First-principles data

Formula; Symmetry; System; experiment; Method; Remark; Result
PtMn; P4/mmm; neutral Mn vacancy, 32-atom cell, Pt-rich; -; MACE-MPA-0 (machine-learned potential); doubtful: it relaxed to a cell whose proportions differ from the given one's by over 8%; E_f 0.7 eV
La3YO6(11-20) slab; P3m1, trigonal; 5.8 Å thick film; -; DFT (PBEsol); -; surface energy 1.2 J/m²
YCrO3; Pnma; (001) surface, 10.4 Å film; -; DFT-LDA; not the ground state; net magnetization 0.6 μB/atom
Sc2PdCdZn2; Amm2; -; -; DFT (PBE); doubtful: the average over energy may be far from the value at the Fermi level itself, and can even change the other way; electronic density of states near the Fermi level (within about 0.4 eV) 0.809 states/eV per atom
ordered W0.5Mo0.5O3; Pm, monoclinic; -; -; rev-vdW-DF2; -; E_f -2.1 eV atom⁻¹
Ga2Al5PAs6; Cm; -; -; optB88-vdW; -; calculated band-gap energy 1.3 eV
Chevrel-phase Mo6SnS8; -; Cl_S (3-fold site), 1 out of 16; -; GFN1-xTB (tight binding); -; electronic density of states near the Fermi level (within about 0.4 eV) 0.506 states/eV per atom
CaF2; I4/mmm; neutral H interstitial, under +1.5% of biaxial strain in the (001) plane, 24-atom cell; -; r2SCAN meta-GGA; -; "total spin magnetic moment of the cell 1 μB; maximum atom-resolved spin moment 0.379 μB"
PtNiSi2; Pmn2_1, orthorhombic; -; -; PET-OMAD-S (machine-learned potential); -; volume 13 Å^3/atom
NbWS2Se2; Cm, monoclinic; nanosheet, 2L; -; DFT-LDA; doubtful; work function 6.0 eV
Si2CGe(010) slab; Cm, monoclinic; 5.2 Å thick film; -; DFT (PBEsol); -; surface energy 1.0 J/m²
diindium trioxide; C2/m, monoclinic; -; In2O3 (Ia-3): band gap 2.61 eV; r2SCAN meta-GGA; -; calculated band-gap energy 1.3 eV